Calculated properties

* MoNiP in P-62m, hexagonal, r2SCAN structure: DFT (r2SCAN) ρλ along the a axis at constant λ 16.1 ×10⁻¹⁶ Ω m², product of bulk resistivity and electron mean free path for current along c, with constant mean free path 17.3 ×10⁻¹⁶ Ω m², resistivity scaling figure of merit ρλ (constant-λ approximation, from orientation-averaged σ) 16.5 ×10⁻¹⁶ Ω m²
* YNi4Si in Cmmm, orthorhombic, r2SCAN structure, axes c < a < b: hybrid DFT (HSE06) ρλ along the a axis at constant λ 17.3 ×10⁻¹⁶ Ω m², b-axis ρ₀λ figure of merit in the constant-mean-free-path approximation 9.77 ×10⁻¹⁶ Ω m², product of bulk resistivity and electron mean free path for current along c, with constant mean free path 10.9 ×10⁻¹⁶ Ω m², resistivity scaling figure of merit ρλ (constant-λ approximation, from orientation-averaged σ) 11.9 ×10⁻¹⁶ Ω m²
* YPb2 in Cmcm, orthorhombic, r2SCAN structure, axes c < a < b: r²SCAN + spin-orbit coupling ρλ along the a axis at constant λ 17.5 ×10⁻¹⁶ Ω m², b-axis ρ₀λ figure of merit in the constant-mean-free-path approximation 22.1 ×10⁻¹⁶ Ω m², product of bulk resistivity and electron mean free path for current along c, with constant mean free path 14.0 ×10⁻¹⁶ Ω m², resistivity scaling figure of merit ρλ (constant-λ approximation, from orientation-averaged σ) 17.3 ×10⁻¹⁶ Ω m²
* ScCu2Si2 in I4/mmm, tetragonal: hybrid DFT (HSE06) (remark: not checked against measurements) ρλ along the a axis at constant λ 18.3 ×10⁻¹⁶ Ω m², product of bulk resistivity and electron mean free path for current along c, with constant mean free path 18.8 ×10⁻¹⁶ Ω m², direction-averaged ρ₀λ product (constant mean free path approximation) 18.4 ×10⁻¹⁶ Ω m²
* 211 MAX phase vanadium aluminum carbide: hybrid DFT (HSE06) (remark: not checked against measurements; this method has a lower state, which isn't used) ρλ along the a axis at constant λ 8.70 ×10⁻¹⁶ Ω m², product of bulk resistivity and electron mean free path for current along c, with constant mean free path 32.1 ×10⁻¹⁶ Ω m², direction-averaged ρ₀λ product (constant mean free path approximation) 11.5 ×10⁻¹⁶ Ω m²
* hcp zinc in P63/mmc, hexagonal: RPBE (remark: not checked against measurements) ρλ along the a axis at constant λ 9.94 ×10⁻¹⁶ Ω m², product of bulk resistivity and electron mean free path for current along c, with constant mean free path 9.02 ×10⁻¹⁶ Ω m², direction-averaged ρ₀λ product (constant mean free path approximation) 9.61 ×10⁻¹⁶ Ω m²
* Ir3Ge7-type molybdenum antimonide, r2SCAN structure: r²SCAN + spin-orbit coupling ρ₀ × λ, isotropic constant electron mean free path 25.5 ×10⁻¹⁶ Ω m²
* CaSn in Cmcm, r2SCAN structure, axes c < a < b: DFT (r2SCAN) ρλ along the a axis at constant λ 30.6 ×10⁻¹⁶ Ω m², b-axis ρ₀λ figure of merit in the constant-mean-free-path approximation 47.0 ×10⁻¹⁶ Ω m², product of bulk resistivity and electron mean free path for current along c, with constant mean free path 24.6 ×10⁻¹⁶ Ω m², resistivity scaling figure of merit ρλ (constant-λ approximation, from orientation-averaged σ) 31.7 ×10⁻¹⁶ Ω m²
* B20 RhSi in P213, r2SCAN structure: r²SCAN + spin-orbit coupling ρ₀ × λ, isotropic constant electron mean free path 78.1 ×10⁻¹⁶ Ω m²
* FeAl6 in Cmcm, orthorhombic, r2SCAN structure, axes b < a < c: DFT (r2SCAN) ρλ along the a axis at constant λ 59.2 ×10⁻¹⁶ Ω m², b-axis ρ₀λ figure of merit in the constant-mean-free-path approximation 16.3 ×10⁻¹⁶ Ω m², product of bulk resistivity and electron mean free path for current along c, with constant mean free path 18.3 ×10⁻¹⁶ Ω m², resistivity scaling figure of merit ρλ (constant-λ approximation, from orientation-averaged σ) 22.6 ×10⁻¹⁶ Ω m²
* B2 AuZn: DFT (r2SCAN) (remark: not checked against measurements; the phonons aren't converged; the lattice has imaginary phonons at 295 K in one or more functionals) ρ₀ × λ, isotropic constant electron mean free path 8.29 ×10⁻¹⁶ Ω m²
* L11 PtCu, r2SCAN structure: LAK ρλ along the a axis at constant λ 6.71 ×10⁻¹⁶ Ω m², product of bulk resistivity and electron mean free path for current along c, with constant mean free path 15.6 ×10⁻¹⁶ Ω m², resistivity scaling figure of merit ρλ (constant-λ approximation, from orientation-averaged σ) 8.29 ×10⁻¹⁶ Ω m²
* Y3Ni6Al2 in Im-3m, r2SCAN structure: DFT (r2SCAN) ρ₀ × λ, isotropic constant electron mean free path 26.8 ×10⁻¹⁶ Ω m²
* Y5Pd2In4 in Pbam, orthorhombic, r2SCAN structure, axes c < a < b: LAK ρλ along the a axis at constant λ 27.3 ×10⁻¹⁶ Ω m², b-axis ρ₀λ figure of merit in the constant-mean-free-path approximation 45.7 ×10⁻¹⁶ Ω m², product of bulk resistivity and electron mean free path for current along c, with constant mean free path 15.4 ×10⁻¹⁶ Ω m², resistivity scaling figure of merit ρλ (constant-λ approximation, from orientation-averaged σ) 24.3 ×10⁻¹⁶ Ω m²
* ThCr2Si2-type YIr2Si2: DFT (r2SCAN) (remark: not checked against measurements) ρλ along the a axis at constant λ 21.1 ×10⁻¹⁶ Ω m², product of bulk resistivity and electron mean free path for current along c, with constant mean free path 12.0 ×10⁻¹⁶ Ω m², direction-averaged ρ₀λ product (constant mean free path approximation) 16.9 ×10⁻¹⁶ Ω m²
* Ca3Au4 in R-3, rhombohedral, r2SCAN structure: LAK ρλ along the a axis at constant λ 23.9 ×10⁻¹⁶ Ω m², product of bulk resistivity and electron mean free path for current along c, with constant mean free path 20.4 ×10⁻¹⁶ Ω m², resistivity scaling figure of merit ρλ (constant-λ approximation, from orientation-averaged σ) 22.6 ×10⁻¹⁶ Ω m²
* Y4Rh9Si5 in R-3m, rhombohedral, r2SCAN structure: DFT (r2SCAN) ρλ along the a axis at constant λ 30.8 ×10⁻¹⁶ Ω m², product of bulk resistivity and electron mean free path for current along c, with constant mean free path 11.8 ×10⁻¹⁶ Ω m², resistivity scaling figure of merit ρλ (constant-λ approximation, from orientation-averaged σ) 20.0 ×10⁻¹⁶ Ω m²
* LuCu4Al8 in I4/mmm, tetragonal, r2SCAN structure: DFT-PBEsol ρλ along the a axis at constant λ 17.4 ×10⁻¹⁶ Ω m², product of bulk resistivity and electron mean free path for current along c, with constant mean free path 16.1 ×10⁻¹⁶ Ω m², resistivity scaling figure of merit ρλ (constant-λ approximation, from orientation-averaged σ) 17.0 ×10⁻¹⁶ Ω m²
* Hf2Be17 in R-3m, rhombohedral, r2SCAN structure: DFT (r2SCAN) ρλ along the a axis at constant λ 18.1 ×10⁻¹⁶ Ω m², product of bulk resistivity and electron mean free path for current along c, with constant mean free path 18.3 ×10⁻¹⁶ Ω m², resistivity scaling figure of merit ρλ (constant-λ approximation, from orientation-averaged σ) 18.1 ×10⁻¹⁶ Ω m²
* B2 rhodium aluminide: r²SCAN + spin-orbit coupling (remark: not checked against measurements) ρ₀ × λ, isotropic constant electron mean free path 17.4 ×10⁻¹⁶ Ω m²
* LuPb3 in Pm-3m, r2SCAN structure: r²SCAN + spin-orbit coupling ρ₀ × λ, isotropic constant electron mean free path 14.1 ×10⁻¹⁶ Ω m²
* MnP-type platinum monogermanide in Pnma, orthorhombic, r2SCAN structure, axes b < a < c: DFT-PBEsol ρλ along the a axis at constant λ 19.5 ×10⁻¹⁶ Ω m², b-axis ρ₀λ figure of merit in the constant-mean-free-path approximation 15.9 ×10⁻¹⁶ Ω m², product of bulk resistivity and electron mean free path for current along c, with constant mean free path 20.4 ×10⁻¹⁶ Ω m², resistivity scaling figure of merit ρλ (constant-λ approximation, from orientation-averaged σ) 18.4 ×10⁻¹⁶ Ω m²
* ScPtGa in Pnma, orthorhombic, r2SCAN structure, axes b < a < c: hybrid DFT (HSE06) ρλ along the a axis at constant λ 9.85 ×10⁻¹⁶ Ω m², b-axis ρ₀λ figure of merit in the constant-mean-free-path approximation 14.4 ×10⁻¹⁶ Ω m², product of bulk resistivity and electron mean free path for current along c, with constant mean free path 22.4 ×10⁻¹⁶ Ω m², resistivity scaling figure of merit ρλ (constant-λ approximation, from orientation-averaged σ) 13.9 ×10⁻¹⁶ Ω m²
* NbPd2 in Immm, orthorhombic, r2SCAN structure, axes a < b < c: DFT-PBEsol ρλ along the a axis at constant λ 5.96 ×10⁻¹⁶ Ω m², b-axis ρ₀λ figure of merit in the constant-mean-free-path approximation 7.92 ×10⁻¹⁶ Ω m², product of bulk resistivity and electron mean free path for current along c, with constant mean free path 15.9 ×10⁻¹⁶ Ω m², resistivity scaling figure of merit ρλ (constant-λ approximation, from orientation-averaged σ) 8.40 ×10⁻¹⁶ Ω m²